1. tetragonal BiPbFeSr [I4/mmm, No. 139]: LDA (remark: not the ground state) net moment 0.59 μB per atom
2. monoclinic PbSi₅Ge₆ [Cm, No. 8]: SevenNet-l3i5 (machine-learned potential) lowest optical phonon at the zone centre (negative if imaginary) 45.17 cm⁻¹
3. Rb2ScAgBr6 [P4/mmm], P4/mmm order with 67% unlike pairs: PBE volume 34.3 Å³ per atom
4. In5AlN6 [Cm]: BLYP energy of formation -0.23 eV per atom
5. MgLa2BiO6 [R-3], at 12 GPa: PBEsol lattice constant a 5.772 Å, lattice constant c 13.33 Å, density 7.864 g/cm³, mean distance to the nearest neighbour 2.080 Å, shortest distance from La to its first shell of neighbours 2.309 Å, longest distance from La to its first shell of neighbours 2.309 Å
6. tetragonal Zn₅Cu₄Ni [P4/mmm, No. 123]: PBE energy of formation -0.12 eV per atom
7. hexagonal ReMoS₂Se₂ [P6̄m2, No. 187]: rSCAN (remark: doubtful: it includes the strain energy of another functional's geometry) energy of formation -0.57 eV per atom
8. orthorhombic TiHfZr₂O₈ [Immm, No. 71], biaxial ε∥ = +1.6%, (001) plane: PBEsol longest distance from Zr to its first shell of neighbours 2.117 Å, strain normal to the (001) plane -0.564 %
9. monoclinic NiPdPtFe [P2/m, No. 10], +3% uniaxial strain parallel to [100]: PBE volume 13.8 Å³ per atom
10. orthorhombic ScGaBN₃ [Amm2, No. 38]: LDA hole mass (harmonic mean over directions) 3.529 m_e
11. cubic Ti₂PbSrO₆ [Fm3̄m, No. 225]: r2SCAN+rVV10 bulk modulus 195 GPa
12. Pb6S5Te [P3m1]: PBEsol energy of formation -0.38 eV per atom
13. ordered GeS₀.₇₅Se₀.₂₅, ultrathin sheet: rev-vdW-DF2 mean distance to the nearest neighbour 2.453 Å, height between the outermost atoms 7.815 Å, lattice constant a 3.748 Å, lattice constant b 4.314 Å, mean distance from the Ge site to its first shell of neighbours 2.591 Å
14. monoclinic Al₂Sc₄InYN₈ [Cm, No. 8]: PET-MAD-S 1.6 (machine-learned potential) shear modulus (Hill average) 49.74 GPa, Young's modulus (Hill average) 134.1 GPa, Poisson's ratio (Hill average) 0.348, longitudinal speed of sound in a polycrystal 7.216 km/s, transverse speed of sound in a polycrystal 3.484 km/s, elastic Debye temperature 484.7 K
15. monoclinic Pt₃CoSi₄ [Pm, No. 6]: r²SCAN density of states within about 0.2 eV of the Fermi level 0.255 states/eV per atom
16. B20 MnSi, biaxial ε∥ = +1%, (001) plane: PBEsol net moment 0.47 μB per atom [measured: unstrained MnSi (P213): saturation moment per atom 0.2 μB (magnetization measurement)]